Calculated properties

Formula  Symmetry  Case  Functional  Remark  Result
Zr36O37  Amm2  -  r²SCAN  -  mass density 6.90 g/cc; E_compound − E_competing phases 10 meV/atom; cohesive energy 7.18 eV per atom; DOS at the Fermi level 0.02 per eV per atom
Ge6Si6PS26  P1  -  r²SCANh  -  mass density 2.70 g/cc
BaIr2  P4132  neutral vacancy on the Ir sublattice  r²SCAN  -  vacancy-induced change in total magnetic moment 0.00 Bohr magnetons
TbGeSe3  P21/c  -  r²SCAN+D4  -  incompressibility 48 GPa
MgHfTaN3  R3m  interstitial H  r²SCAN  -  H binding energy (one added atom) -0.32 eV; relaxation volume of one H interstitial 1.1 Å³; net spin moment change of the simulation cell after inserting one hydrogen atom 0.00 Bohr magnetons
NiCrO2  P21/m  -  r²SCAN  -  atomic volume 10.8 Å3/atom
hafnium digermanide (HfGe2)  Cmcm  (021) surface  r²SCAN  on (021), next to Ge and Hf  DFT-r2SCAN reaction barrier for H2 dissociation from the adsorbed molecular precursor 0.41 eV; H2 dissociation barrier starting from the gas-phase molecule at the r2SCAN level 0.32 eV; final-state energy for H2 dissociation onto adjacent sites (r2SCAN) -0.12 eV; DFT-r2SCAN transition-state energy for bond cleavage in H2 0.32 eV
Nb3Mo18Tc4S47  P3  -  r²SCAN+rVV10  the magnetic order is undecided  highest magnetic moment on any atom 2.74 Bohr magnetons; Js 0.03 T; E(lowest non-FM order) − E(FM) 0.0 meV per magnetic atom